First-principles data

gaseous Cr(CO)4(CNMe), name: tetracarbonyl(methyl isocyanide)chromium | r²SCAN-D4//ωB97X-D3(BJ) (remark: not checked against measurements; the double hybrid and the other functionals disagree) | vertical first electron affinity: 1.45 eV
gaseous W(CO)5(thf), name: pentacarbonyl(tetrahydrofuran)tungsten | ωB97M-V//ωB97X-D3(BJ) (remark: not checked against measurements) | vertical first electron affinity: 0.32 eV | electron affinity (adiabatic, anion in loosely held pieces): 1.07 eV | E(neutral) − E(anion) at the optimised anion geometry (weakly bound fragments): 2.43 eV